crystal  space group  system  method  remark  relaxation volume (charge -1, Fermi level at the valence band top) [Å³]  relaxation volume (charge -1, Fermi level at the conduction band bottom) [Å³]  slope of the formation energy with tensile biaxial strain in the (001) plane (charge -1, Fermi level at the valence band top) [meV/%]  slope of the formation energy with tensile strain under uniaxial stress along [100] (charge -1, Fermi level at the valence band top) [meV/%]
4H-SiC  P6_3mc, hexagonal  native carbon interstitial adjacent to vanadium incorporated on the silicon sublattice, lowest-energy configuration for each charge state  HSE06  not checked against measurements  13.7  13.3  -156  -62